| compound | symmetry | system | functional | remark | result |
|---|---|---|---|---|---|
| SrAgZnSi$_2$ | I$\bar{4}$m2 | - | r²SCAN | - | formation energy -0.35 eV per atom |
| TaMo$_3$Se$_7$Te | P1 | As replacing Se (AsSe) (site 1 of 7), 1/14 substitution | HSE06+D3(BJ) | - | density of states within about 0.4 eV of the Fermi level 0.324 states/eV per atom |
| Pt$_4$AuZn$_{10}$ | C2/m | neutral Au on the Pt site (AuPt) (site 1 of 2), 45 atoms per supercell, pure elements as reference | r²SCAN | - | formation energy 0.72 eV |
| CaRhNiSi2 | I-4m2 | neutral O interstitial, 25-atom cell | vdW-DF-cx | - | density of states within about 0.4 eV of the Fermi level 0.504 states/eV per atom |
| HgTl$_2$SnI$_4$ | C2/m | (010)-oriented surface, slab thickness = 11.6 Å | HSE12s | - | theoretical band gap 2.31 eV |
| CsLiTeCl$_6$ | P312 | (11$\bar{2}$0)-oriented surface, slab thickness = 6.6 Å | DFT-LDA | - | electron affinity 5.29 eV |
| TiCo$_2$Se$_3$ | P2$_1$/m | - | HSE | - | magnetic moment 0.67 μB per atom |
| Al$_6$PSb$_5$ | Pmm2 | - | HSE | - | theoretical band gap 1.27 eV |
| Ca$_3$STe$_2$ | P6$_3$/mmc | neutral missing S atom (VS), 36 atoms per supercell, pure elements as reference | SCAN+rVV10 | doubtful: it includes the strain energy of another functional's geometry | formation energy 5.41 eV |
| Pt2SnBi | P-6m2 | (11-20) surface, 8.5 Å film | HSE12s | doubtful: it includes the strain energy of another functional's geometry | surface energy 0.89 J/m² |
| Co2ZrSi2 | I4/mmm | Au substituting for Si, 1 in 10 | AM05 | - | density of states within about 0.4 eV of the Fermi level 0.631 states/eV per atom |
| UPb$_2$TeO$_8$ | P2$_1$/c | (001)-oriented surface, slab thickness = 11.9 Å | LDA+U | - | theoretical band gap 2.56 eV |
| BaSnBi$_2$ | - | (001) thin film, around 9 Å in thickness, indices relative to the ordered structure's axes, outermost Bi exchanged for As | r²SCAN | doubtful: the cells may differ in a second way, such as a distortion that only some of them made, so their differences needn't come from the stated change | density of states within about 0.2 eV of the Fermi level 0.516 states/eV per atom |
| Ni$_5$Ga$_2$Sb | I4/mmm | - | r²SCAN | - | formation energy -0.23 eV per atom |
| Sr5Ga2 | C2/c | (100) surface, 9.0 Å film | r²SCAN | - | surface energy 0.46 J/m² |
| Co$_2$Ni$_2$Si$_3$Ge$_5$ | Cm | neutral missing Si atom (VSi) (site 3 of 3), 36 atoms per supercell, pure elements as reference | r²SCAN | - | formation energy 1.33 eV |
| U$_3$Pd$_2$PtIn$_3$ | P$\bar{6}$ | - | r²SCAN | - | volume 22.4 Å³ per atom |
| Cs2IrClBr5 | I4mm | (100) surface, 11.0 Å film | HSE | - | ionization energy 6.86 eV |
| Sc$_4$CP$_2$ | Pbam | (100)-oriented surface, slab thickness = 12.9 Å | HSEsol | - | density of states within about 0.2 eV of the Fermi level 0.536 states/eV per atom |
| LaFeSi$_3$ | I4mm | - | GGA-PBEsol | - | bulk modulus 123 GPa |
| MgSc$_5$Zn$_4$ | P4/mmm | Ti replacing Sc (TiSc) (site 3 of 3), 1/20 substitution | SevenNet-l3i5 (machine-learned potential) | - | substitution energy 0.56 eV |
| LiScIrSb | F$\bar{4}$3m | (110)-oriented surface, slab thickness = 6.8 Å | r2SCAN+D3(BJ)-ATM | - | surface energy 1.36 J/m² |
| Ba$_2$CuSi$_3$ | Fmmm | - | r²SCAN | - | theoretical band gap 0.00 eV |
| InAlO$_3$ | R3c | (11$\bar{2}$0)-oriented surface, slab thickness = 5.1 Å | PBEsol+D3(BJ) | - | electron affinity 4.72 eV |
| HfZr$_4$MoN$_6$ | P3m1 | - | optB88-vdW | - | density of states within about 0.4 eV of the Fermi level 0.421 states/eV per atom |
| τ-manganese aluminum | P4/mmm | Fe replacing Mn (FeMn), 1/16 substitution | r²SCAN | - | substitution energy 0.16 eV |
| Sc$_4$PdGa$_3$ | Pmm2 | neutral C at an interstitial site (C$_{i}$), 32 atoms per supercell, pure elements as reference | PET-MAD-S 1.6 (machine-learned potential) | - | formation energy -0.14 eV |
| Ga$_6$In$_2$As$_7$Sb | Cm | - | PET-OMAD-S (machine-learned potential) | - | formation energy -0.24 eV per atom |
| PbFCl-type NdSF | - | (001)-oriented surface, slab thickness = 20.4 Å | r²SCAN | - | largest spin moment on one atom 2.991 μB |
| In$_5$Ga$_2$AlN$_8$ | P3m1 | As replacing N (AsN) (site 2 of 8), 1/24 substitution | SevenNet-l3i5 (machine-learned potential) | - | substitution energy 1.77 eV |
| Ca$_2$LaZn$_2$Ga$_2$ | R$\bar{3}$m | - | SG4 | doubtful: it includes the strain energy of another functional's geometry | formation energy -0.41 eV per atom |
| Ti$_2$ZnN MAX phase | - | Si replacing Zn (SiZn), 25% Si doping | HSE | - | density of states within about 0.4 eV of the Fermi level 0.357 states/eV per atom |